Simulation summary

PET-OMat-S (machine-learned potential) predicts that the (11-20) surface of In2GaN3 (space group P3m1) (3.4 Å film) has a surface formation energy of 1.01 J/m^2.
PET-OMAD-S (machine-learned potential) gives the (001) face of Mo2W (space group Fmmm, orthorhombic) (13.5 Å film) a surface formation energy of 3.00 J/m^2.
DFT (PBE) gives the (100) surface of HfTiN2 (space group P4/nmm) (4.7 Å film) a mean nearest-neighbour (NN) spacing of 2.081 Å, a slab thickness d between the centres of the outermost atoms of 3.074 Å and a minimum distance between any two atoms of 1.981 Å.
WC gives a neutral Cu vacancy (site 2 of 2) in BaCu3O4 (space group Cmmm) (32-atom cell) a DOS near EF (about ±0.4 eV) of 0.369 states/eV per atom.